Simulation summary

[DFT-r2SCAN] tetragonal BaTiO₃ (space group P4mm, tetragonal), cleavage along the (110) plane, tetragonal perovskite, the atoms of one plane shared between both fracture surfaces, O termination on both sides (remark: in r2SCAN the structure is unstable, or nearly so, even before it's strained; this cut was chosen for its relaxed work, and a flat one may break fewer bonds): broken-bond density = 25.9 per nm²